First-principles data

GaAs, complex of B incorporated on the Ga sublattice and an As-site vacancy (B(Ga)–V(As)), charge 0, spin 1/2, about Cs symmetry, nucleus: As with 4 Ga at 2.45 to 2.46 Å, 5.87 Å from the atom with the most spin | HSE (remark: this charge is never the stable one; the isotropic part lacks core polarization; in a test radical the isotropic part was over 25% off the all-electron value) | ⁷⁵As A-tensor principal value closest to zero: 67.1 MHz | ⁷⁵As principal hyperfine coupling constant of intermediate magnitude: 68.0 MHz | ⁷⁵As A-tensor principal value A_3 (ordered by increasing magnitude): 86.5 MHz